Simulation summary

bixbyite In$_{2}$O$_{3}$, tellurium dopant on an oxygen site (TeO), overall spin moment 0 μB when the defect charge is +6, 1 μB when it is +5, metastable arrangement when it is +6 | HSE06 + one-dimensional multiphonon theory (remark: it has rearranged away from the named sites; a lower state was found; one charge is never the lowest (negative U); an unsure charge correction; one vibration describes it poorly; from an extrapolated curve; other routes probably dominate; such values missed their lab check badly, and real capture can be far faster) | direct multiphonon capture cross-section at 300 K (electron capture at charge +6) 2.7e-16 cm² | direct multiphonon capture cross-section at 150 K (electron capture at charge +6) 3.6e-17 cm² | direct multiphonon capture cross-section at 450 K (electron capture at charge +6) 5.8e-16 cm² | direct multiphonon capture coefficient at 300 K (electron capture at charge +6) 6.9e-09 cm³/s | activation energy of the capture cross-section near 300 K (electron capture at charge +6) 0.06 eV
HF-induced splitting of the Si–N bond in a water-solvated silicon nitride cluster (Si(NH$_{2}$)$_{3}$-NH$_{2}$), with 4 extra explicit water molecules and 1 M etchant, via an associative route | ωB97M-V/C-PCM//B3LYP-D4 (remark: this method missed its lab check; the change with temperature is unreliable; ωB97M-V's Si-N barriers are far below those from measured etch rates) | log10 of the Eyring rate per bond in s⁻¹ (80 °C, 1 mol/L of etchant) 7.9
subsurface interstitial Si under the N-terminated ε-TaN(10-11) surface, 1.2 Si atoms/nm², most stable site 2.15 to 4.3 Å deep | rev-vdW-DF2 (remark: a host atom moved far off its site; metastable, as a structure with a displaced host atom lies over 1 eV lower) | vibrational frequency of Si in the fixed host (lowest of three modes) 209 cm⁻¹ | vibrational frequency of Si in the fixed host (middle of three modes) 471 cm⁻¹ | vibrational frequency of Si in the fixed host (highest of three modes) 585 cm⁻¹
the reaction 2 Ni(CH2CHCH2)Cp(g) + 2 SiH3Cl(g) → Ni2Si(s) + 2 CpH(g) + 2 CH3CHCH2(g) + SiCl2(g) + H2(g) | r²SCAN+rVV10//rev-vdW-DF2 (remark: this method missed its lab check, putting depositions too far uphill) | electronic reaction energy -2.08 eV | reaction free energy with each gas at 1 bar (200 °C) -3.39 eV | reaction free energy with each gas at 1 bar (300 °C) -3.70 eV | reaction free energy with each gas at 1 bar (400 °C) -4.00 eV